r2SCAN predicts that BaMg4O5 (I-4) has a V/N of 13.7 Å3/atom.
r2SCAN gives U7N12 (R-3) a V/N of 14.0 Å3/atom.